Simulation summary

We ran r2SCAN+rVV10 with HSE06 band edges on R-3 ZnPtF6(01-12) on R-3c LaAlO3(10-14) and found that its VBO (ZnPtF6 − LaAlO3) is -1.07 eV and its CBO (ZnPtF6 − LaAlO3) is -2.04 eV.